amorphous InGaZnO4 (cooled at 270 K/ps), Zn atom (with a share of the trapped electrons; neighbours O at 1.93, 2.02 and 2.24 Å; nearest metal Zn at 2.42 Å; 3.48 Å from the defect) at interstitial H (charge -1; as a hydroxyl; nearest metals In at 2.7 Å, In at 2.8 Å, Ga at 3.2 Å, In at 3.5 Å and Zn at 3.5 Å) | HSE06 ΔSCF on r2SCAN geometries (remark: not checked against measurements; a learned potential made the glass; it may ionize in a larger cell; metals trap two of the electrons, and in HSE06 such forms are almost never as stable as charge +1; without the cell's charged background, about 0.2 eV higher per unit of positive charge) | E_B(Zn 2p) − ⟨E_B(Zn 2p, defect-free film)⟩ -0.29 eV